First-principles data

gaseous Nb(NtBu)Br⁻ (quartet, anion of: bromo(tert-butylimido)niobium) was studied in PBE0-D3(BJ)//ωB97X-D3(BJ) (remark: the doublet is spin-contaminated, so the true gap may differ much), where its electronic energy of the doublet relative to the quartet equals 0.36 eV.
Within r2SCAN-D4//ωB97X-D3(BJ), gaseous OsF4⁺ (quartet, cation of: osmium tetrafluoride) (remark: a ground state's spin is unsure) is found to have an electronic energy of the doublet relative to the quartet of 0.19 eV.
gaseous MoCl2(NCMe)2⁻ (quartet, anion of: bis(acetonitrile)dichloromolybdenum) was studied in ωB97M-V//ωB97X-D3(BJ) (remark: the doublet is spin-contaminated, so the true gap may differ much; a ground state's spin is unsure; the ion is at best metastable), where its electronic energy of the doublet relative to the quartet equals 0.26 eV.
gaseous FeBr2(CO)2⁻ (quartet, anion of: dibromodicarbonyliron) was studied in PBE0-D3(BJ)//ωB97X-D3(BJ), where its electronic energy of the doublet relative to the quartet equals 0.42 eV.
gaseous Mo(NtBu)⁻ (quartet, anion of: (tert-butylimido)molybdenum) was studied in PBE0-D3(BJ)//ωB97X-D3(BJ) (remark: the doublet is spin-contaminated, so the true gap may differ much), where its electronic energy of the doublet relative to the quartet equals 0.48 eV.
Within PBE0-D3(BJ)//ωB97X-D3(BJ), gaseous Ru(Me-amd) (name: (N,N'-dimethylacetamidinato)ruthenium) (remark: a ground state's spin is unsure) is found to have an electronic energy of the doublet relative to the quartet of 0.05 eV.
gaseous PtS⁺ (quartet, cation of: platinum monosulfide) was studied in B2GP-PLYP-D3(BJ)//ωB97X-D3(BJ) (remark: the doublet is spin-contaminated, so the true gap may differ much), where its electronic energy of the doublet relative to the quartet equals 0.17 eV.
gaseous Ni(OH)(Me-amd)⁺ (quartet, cation of: (N,N'-dimethylacetamidinato)(hydroxo)nickel) was studied in r2SCAN-D4//ωB97X-D3(BJ) (remark: the doublet is spin-contaminated, so the true gap may differ much; a ground state's spin is unsure), where its electronic energy of the doublet relative to the quartet equals 0.16 eV.
gaseous Mo(iPrCp)2⁺ (quartet, cation of: bis(isopropylcyclopentadienyl)molybdenum) was studied in B2GP-PLYP-D3(BJ)//ωB97X-D3(BJ), where its electronic energy of the doublet relative to the quartet equals 0.05 eV.
Within ωB97M-V//ωB97X-D3(BJ), gaseous CoCp(NH3)⁺ (quartet, cation of: ammine(cyclopentadienyl)cobalt) (remark: the doublet is spin-contaminated, so the true gap may differ much) is found to have an electronic energy of the doublet relative to the quartet of 0.52 eV.
Within ωB97M-V//ωB97X-D3(BJ), gaseous MnMe(CO)4⁺ (quartet, cation of: tetracarbonyl(methyl)manganese) (remark: a ground state's spin is unsure) is found to have an electronic energy of the doublet relative to the quartet of 0.11 eV and an electronic energy difference (sextet minus quartet) of -0.10 eV.
gaseous WClBr3⁻ (quartet, anion of: tribromochlorotungsten) was studied in r2SCAN-D4//ωB97X-D3(BJ) (remark: the doublet is spin-contaminated, so the true gap may differ much), where its electronic energy of the doublet relative to the quartet equals 0.31 eV.
Within r2SCAN-D4//ωB97X-D3(BJ), gaseous OsH2⁻ (quartet, anion of: osmium dihydride) is found to have an electronic energy of the doublet relative to the quartet of 0.27 eV.
gaseous ZrH (name: zirconium monohydride) was studied in PBE0-D3(BJ)//ωB97X-D3(BJ) (remark: the doublet is spin-contaminated, so the true gap may differ much; a ground state's spin is unsure), where its electronic energy of the doublet relative to the quartet equals 0.23 eV.
Within PBE0-D3(BJ)//ωB97X-D3(BJ), gaseous MoF3Cl⁻ (quartet, anion of: chlorotrifluoromolybdenum) (remark: the doublet is spin-contaminated, so the true gap may differ much) is found to have an electronic energy of the doublet relative to the quartet of 0.50 eV.
gaseous CoOCl2 (name: dichlorooxocobalt) was studied in PBE0-D3(BJ)//ωB97X-D3(BJ) (remark: the doublet is spin-contaminated, so the true gap may differ much), where its electronic energy of the doublet relative to the quartet equals 0.53 eV.
gaseous Ti(OH) (name: hydroxotitanium) was studied in r2SCAN-D4//ωB97X-D3(BJ) (remark: the doublet is spin-contaminated, so the true gap may differ much; a ground state's spin is unsure), where its electronic energy of the doublet relative to the quartet equals 0.34 eV.
Within ωB97M-V//ωB97X-D3(BJ), gaseous Mo(O)Et (name: ethyloxomolybdenum) (remark: the doublet is spin-contaminated, so the true gap may differ much) is found to have an electronic energy of the doublet relative to the quartet of 0.38 eV.
Within r2SCAN-D4//ωB97X-D3(BJ), gaseous ReMe3⁻ (quartet, anion of: trimethylrhenium) is found to have an electronic energy of the doublet relative to the quartet of 0.19 eV.
gaseous TaCl3⁻ (quartet, anion of: tantalum trichloride) was studied in PBE0-D3(BJ)//ωB97X-D3(BJ) (remark: a ground state's spin is unsure), where its electronic energy of the doublet relative to the quartet equals 0.31 eV.
Within ωB97M-V//ωB97X-D3(BJ), gaseous CoO(OH)⁺ (quartet, cation of: hydroxooxocobalt) (remark: the doublet is spin-contaminated, so the true gap may differ much; a ground state's spin is unsure; spin-contaminated) is found to have an electronic energy of the doublet relative to the quartet of 0.39 eV.
gaseous RuH2Cl2⁺ (quartet, rearranged, cation of: dichlorodihydridoruthenium) was studied in r2SCAN-D4//ωB97X-D3(BJ), where its electronic energy of the doublet relative to the quartet equals 0.65 eV.
Within PBE0-D3(BJ)//ωB97X-D3(BJ), gaseous Ru(O2CH)2⁺ (quartet, cation of: bis(formato)ruthenium) is found to have an electronic energy of the doublet relative to the quartet of 0.29 eV.
Within ωB97M-V//ωB97X-D3(BJ), gaseous NbCl2 (name: niobium dichloride) (remark: the doublet is spin-contaminated, so the true gap may differ much) is found to have an electronic energy of the doublet relative to the quartet of 0.52 eV.